Calculated properties

* Sc14HfTi (Amm2), neutral C interstitial, 32-atom cell, from the pure elements: r2SCAN+SOC (remark: doubtful: it includes the strain energy of another functional's geometry) formation energy -1.5 eV